formula	space group	case	theory	remark	result
tetragonal Cs₂AgGeBr₅Cl	I4mm	fixed Cs₂AgPbBr₅Cl cell	DFT (PBEsol)	-	density of states within about 0.2 eV of the Fermi energy 0.148 states/eV per atom; elastic stiffness constant C11 27.06 GPa; elastic stiffness constant C12 9.53 GPa; elastic stiffness constant C13 11.16 GPa; elastic stiffness constant C33 -0.06 GPa; elastic stiffness constant C44 9.46 GPa
tetragonal FeRh₅Ni₂	I4/mmm	-	r2SCAN meta-GGA	-	enthalpy of formation -0.02 eV per atom
cubic PuIn₃	Pm3̄m	-	OFR2	-	density of states within about 0.4 eV of the Fermi energy 1.562 states/eV per atom; maximum spin magnetic moment on a single atom 5.373 μB
tetragonal Rb₂TiClBr₅	I4mm	fixed Rb₂ZrClBr₅ cell	DFT (PBEsol)	-	calculated VBM–CBM gap 1.45 eV
hexagonal Ti₄GaSn	P6̄m2	-	DFT (PBEsol)	-	density of states within about 0.2 eV of the Fermi energy 1.021 states/eV per atom
monoclinic BeSb₂	P2₁/c	at a pressure of 5 GPa	HSE06 hybrid DFT	doubtful	electron effective mass 0.35 m_0
orthorhombic WReTe₄	Cmm2	-	DFT-LDA	-	density of states within about 0.2 eV of the Fermi energy 0.367 states/eV per atom
MgCu2SiSe4	Pmn21	+4.5% biaxial strain in the (010) plane	DFT (PBEsol)	-	harmonic average of the effective mass of holes over crystal directions 0.666 m_0; strain energy 28.04 meV per atom; average of the two in-plane principal stresses (tension taken as positive) 4.581 GPa